Calculated properties

## cubic Al<sub>4</sub>TiHf (space group F-43m, no. 216)
PBEsol results
density of states N(E) averaged over approximately E<sub>F</sub> ± 0.4 eV: 0.436 states/eV per atom

## Ag5Pd3Al (space group Imm2)
r2SCAN results
density of states N(E) averaged over approximately E<sub>F</sub> ± 0.4 eV: 0.280 states/eV per atom
excess enthalpy over a mechanical mixture of I4/mmm Pd<sub>8</sub>Al and I4/mmm Ag<sub>8</sub>Al: -74.88 meV/atom

## trigonal CuAu<sub>2</sub>Sc<sub>3</sub> (space group P-3m1, no. 164)
HSE12s results
density of states N(E) averaged over approximately E<sub>F</sub> ± 0.4 eV: 0.511 states/eV per atom

## rhombohedral ZnNiPd<sub>2</sub>Sc<sub>4</sub> (space group R-3m, no. 166), Ag incorporated on the Zn sublattice (Ag<sub>Zn</sub>), 1 in 4
r2SCAN+SOC results
density of states N(E) averaged over approximately E<sub>F</sub> ± 0.4 eV: 0.669 states/eV per atom

## tetragonal Ni<sub>2</sub>B (dinickel boride) (space group I4/mcm, no. 140), Te incorporated on the B sublattice (Te<sub>B</sub>), 1 in 8
PBEsol results
density of states N(E) averaged over approximately E<sub>F</sub> ± 0.4 eV: 0.612 states/eV per atom

## rhombohedral AgAuMgBa (space group R3m, no. 160), neutral antisite Mg on the Au sublattice (Mg<sub>Au</sub>), 32-atom cell
PBEsol results
density of states N(E) averaged over approximately E<sub>F</sub> ± 0.4 eV: 0.500 states/eV per atom

## tetragonal BiSn<sub>4</sub>La<sub>3</sub> (space group I4/mcm, no. 140), neutral antisite Sn on the Bi sublattice (Sn<sub>Bi</sub>), 32-atom cell
r2SCAN results
density of states N(E) averaged over approximately E<sub>F</sub> ± 0.4 eV: 0.519 states/eV per atom

## orthorhombic copper germanium selenide, Pb incorporated on the Ge sublattice (Pb<sub>Ge</sub>), 1 in 5
r2SCAN+rVV10 results
density of states N(E) averaged over approximately E<sub>F</sub> ± 0.4 eV: 0.243 states/eV per atom

## orthorhombic Cu<sub>4</sub>Ni<sub>3</sub>Co (space group Cmm2, no. 35), neutral antisite Ni on the Cu sublattice (Ni<sub>Cu</sub>) (site 3 of 3), 32-atom cell
optPBE-vdW results
density of states N(E) averaged over approximately E<sub>F</sub> ± 0.4 eV: 1.115 states/eV per atom
electron spin polarization in an energy window around E<sub>F</sub>: -51.46 %
cell spin magnetic moment: 10.87 μB
max. atomic spin moment m<sub>s</sub>: 1.572 μB

## rhombohedral CoTeS<sub>2</sub> (space group R-3m, no. 166)
HSE12s results
density of states N(E) averaged over approximately E<sub>F</sub> ± 0.4 eV: 0.215 states/eV per atom

## hexagonal GaInNb<sub>4</sub>B<sub>2</sub> (space group P-6m2, no. 187), Ge incorporated on the Ga sublattice (Ge<sub>Ga</sub>), 1 in 4
r2SCAN+SOC results
density of states N(E) averaged over approximately E<sub>F</sub> ± 0.4 eV: 0.330 states/eV per atom

## B2 ruthenium aluminide
optB88-vdW results
density of states N(E) averaged over approximately E<sub>F</sub> ± 0.4 eV: 0.788 states/eV per atom

## rhombohedral Y<sub>8</sub>Si<sub>3</sub>Te<sub>3</sub>Se (space group R-3m, no. 166), neutral Si vacancy (V<sub>Si</sub>), 30-atom cell
HISS results
density of states N(E) averaged over approximately E<sub>F</sub> ± 0.4 eV: 0.376 states/eV per atom

## triclinic Nb<sub>2</sub>Ta<sub>8</sub>C<sub>5</sub> (space group P-1, no. 2), Hf incorporated on the Ta sublattice (Hf<sub>Ta</sub>) (site 1 of 4), 1 in 16
PBEsol results
density of states N(E) averaged over approximately E<sub>F</sub> ± 0.4 eV: 0.366 states/eV per atom

## orthorhombic NbTi<sub>2</sub>HfN<sub>4</sub> (space group Cmmm, no. 65), B incorporated on the N sublattice (B<sub>N</sub>) (next to 2 Hf, 2 Nb and 2 Ti), 1 in 16
r2SCAN+SOC results
density of states N(E) averaged over approximately E<sub>F</sub> ± 0.4 eV: 0.391 states/eV per atom

## hexagonal Mo<sub>2</sub>VTiN<sub>4</sub> (space group P-6m2, no. 187), F incorporated on the N sublattice (F<sub>N</sub>) (next to 3 Mo and 3 V), 1 in 16
r2SCAN+SOC results
density of states N(E) averaged over approximately E<sub>F</sub> ± 0.4 eV: 0.418 states/eV per atom